HISS predicts that IrAl5 in Pmmm (+0.8% biaxial strain in the (010) plane) has a lowest optical-branch frequency at the BZ center (negative for an imaginary mode) of 113.6 cm^-1.